According to r²SCAN, monoclinic Sn3Pb3Se4Te2 (space group C2/m, #12) ([010], [001] shear strain component = +2.25%) has a mean nearest-neighbour distance of 3.070 angstrom, a shortest bond length from Pb to its first coordination sphere of 3.019 angstrom and a largest Pb–ligand distance in the first coordination shell of 3.177 angstrom.
At the PBEsol level, cubic MnTe (space group F-43m, #216) (+1.5% biaxial strain in (111), no Poisson relaxation) shows a mean nearest-neighbour distance of 2.726 angstrom, a shortest bond length from Te to its first coordination sphere of 2.726 angstrom and a largest Te–ligand distance in the first coordination shell of 2.731 angstrom.